DFT results

Within r²SCAN, the potassium scandium telluride KScTe$_2$ (space group P6$_3$/mmc, No. 194) is found to have a volume of 32.7 Å³ per atom.
NbTaGe (space group I4/mmm) was studied in HSE (remark: without LO-TO splitting), where its highest zone-center phonon equals 260 cm⁻¹.
Within r²SCAN, the sodium silver thallium fluoride Na$_2$AgTlF$_6$ (space group R3, No. 146) (biaxial ε$_∥$ = -2%, (11-20) plane) is found to have an electron effective mass of 0.61 electron masses.
TaAg3 (space group P4/nmm) was studied in HSE (remark: doubtful: it includes the strain energy of another functional's geometry), where its formation energy equals 0.09 eV per atom.
AlAgGeS$_4$ (space group P1, No. 1) was studied in PBE0 (remark: doubtful: it includes the strain energy of another functional's geometry), where its energy relative to the I-4 order equals 102.5 meV/atom.
the lutetium scandium cobalt oxide Lu$_4$Sc$_2$CoO$_{12}$ (space group P1, No. 1) was studied in r²SCAN, where its magnetic moment equals 0.16 μB per atom.
Within GGA-PBEsol, NaPuCO5 (space group P6_3/mmc, no. 194) (biaxially strained by +1.2% in the (11-20) plane) is found to have a strain normal to the (11-20) plane of -0.550 %.
Ce2HfO6 (space group P-3m1) was studied in MACE-MPA-0 (machine-learned potential), where its formation energy equals -3.61 eV per atom.